## ThNi4Cd [F-43m, cubic]
r²SCAN results
field gradient Vzz (Th): 0.00 ×10²¹ V/m²
field gradient Vzz (Ni): -4.21 ×10²¹ V/m²
field gradient's asymmetry (Ni): 0.00
quadrupole coupling size (Ni): 16.5 MHz
highest NQR line (Ni): 8.25 MHz
field gradient Vzz (Cd): 0.00 ×10²¹ V/m²

## LaMgMnSnO6 [Pc, monoclinic]
r2SCAN+U results
field gradient Vzz (Mg): 1.26 ×10²¹ V/m²
field gradient's asymmetry (Mg): 0.27
quadrupole coupling size (Mg): 6.07 MHz
highest NQR line (Mg): 1.80 MHz
field gradient Vzz (La): -14.5 ×10²¹ V/m²
field gradient's asymmetry (La): 0.97

## Rb8As2Te [Immm, orthorhombic]
r2SCAN+rVV10 results
field gradient Vzz (As): -4.00 ×10²¹ V/m²
field gradient's asymmetry (As): 0.06
quadrupole coupling size (As): 30.0 MHz
highest NQR line (As): 15.0 MHz
field gradient Vzz (Te): 7.04 ×10²¹ V/m²
field gradient's asymmetry (Te): 0.26

## SrCa2In2Ge [Cmcm, orthorhombic]
r²SCAN results
field gradient Vzz (Sr): 1.35 ×10²¹ V/m²
field gradient's asymmetry (Sr): 0.76
quadrupole coupling size (Sr): 9.94 MHz
highest NQR line (Sr): 1.58 MHz
field gradient Vzz (Ca): 0.70 ×10²¹ V/m²
field gradient's asymmetry (Ca): 0.29

## Mg2FeIrGe2 [Ibam]
r²SCAN results
field gradient Vzz (Mg): -1.71 ×10²¹ V/m²
field gradient's asymmetry (Mg): 0.03
quadrupole coupling size (Mg): 8.24 MHz
highest NQR line (Mg): 2.47 MHz
field gradient Vzz (Fe): -3.90 ×10²¹ V/m²
field gradient's asymmetry (Fe): 0.37

## Cs4CdSb2 [R-3m, rhombohedral]
r2SCAN+rVV10 results
field gradient Vzz (Cd): -28.2 ×10²¹ V/m²
field gradient's asymmetry (Cd): 0.00
field gradient Vzz (Sb): 16.5 ×10²¹ V/m²
field gradient's asymmetry (Sb): 0.00
quadrupole coupling size (Sb): 216 MHz
highest NQR line (Sb): 64.9 MHz

## Ta2V4Ge3C3 [C2/c, monoclinic]
r²SCAN results
field gradient Vzz (Ta): -2.15 ×10²¹ V/m²
field gradient's asymmetry (Ta): 0.09
quadrupole coupling size (Ta): 165 MHz
highest NQR line (Ta): 35.3 MHz

## GdScGeH [I4/mmm, tetragonal]
r²SCAN results
field gradient Vzz (Sc): 3.57 ×10²¹ V/m²
field gradient's asymmetry (Sc): 0.35
quadrupole coupling size (Sc): 19.0 MHz
highest NQR line (Sc): 4.01 MHz
field gradient Vzz (Ge): 2.78 ×10²¹ V/m²
field gradient's asymmetry (Ge): 0.00